Compound & Symmetry & Case & Theory & Remark & Result \\
\hline
Cs2Au2HfSe3S & P1 & - & OFR2 & - & V/N 29.3 Å³/atom \\
PtMoNb$_{6}$ & Pm$\bar{3}$ & - & SG4 & - & density of states within about 0.2 eV of the Fermi energy 1.031 states/eV per atom \\
AgCuAl & P-6m2 & - & r²SCAN+D3(BJ) & - & V/N 14.3 Å³/atom \\
Ti$_{6}$CSb$_{2}$ & P$\bar{6}$2m & - & SevenNet-l3i5 (machine-learned potential) & - & bulk modulus 140 GPa \\
LaIr2B2N & I4/mmm & - & PBEsol & without LO-TO splitting & highest-frequency Γ mode without LO–TO splitting 1117 cm^-1 \\
Cs2NaAsBr2Cl4 & I4/mmm & - & HSE06 & - & V/N 31.7 Å³/atom \\
Ni$_{2}$PtHf & P4/mmm & cell parameters taken from HfPtPd$_{2}$ & r2SCAN & without LO-TO splitting & highest-frequency Γ mode without LO–TO splitting 157 cm^-1 \\
Ga$_{2}$InAgLa & Imm2 & - & PET-OMAD-S (machine-learned potential) & - & enthalpy of formation -0.45 eV per atom \\
BiSeO & I4/mmm & at 6 GPa & WC & - & theoretical minimum vertical band gap 0.516 eV \\
Lu2CN2O2 & P63/mmc & - & DD-RSH-CAM & - & theoretical minimum vertical band gap 6.271 eV \\
ThTeF$_{2}$ & Pmmn & -2.4% [001] uniaxial strain & PET-OMat-S (machine-learned potential) & - & strain energy per atom 2.450 meV per atom; σ (uniaxial, tension positive) -1.716 GPa \\
Sr2PdZn & R3m & - & HSE06 & without LO-TO splitting & highest-frequency Γ mode without LO–TO splitting 174 cm^-1 \\